PET-OMAD-S (machine-learned potential) gives antifluorite Li2S (Fm-3m) (+1.5% shear strain between [110] and [001]) a lowest ω_opt(Γ) (< 0 if imaginary) of 324.1 cm-1.
DFT-PBEsol gives rutile MgF2 (at 4 GPa) a lattice constant a of 4.573 angstrom, a unit-cell parameter c of 3.031 angstrom, a D_calc of 3.264 g/cm3, an average nearest-neighbour interatomic distance of 1.958 angstrom, a minimum first-shell coordination distance d_min of Mg of 1.958 angstrom and a maximum first-shell bond length around magnesium of 1.981 angstrom. In the lab, MgF2 (sellaite, P42/mnm) at ambient pressure shows a density of 3.18 g/cm³. In the lab, MgF2 (tetragonal, P42/mnm) at ambient pressure shows a = 4.621 Å.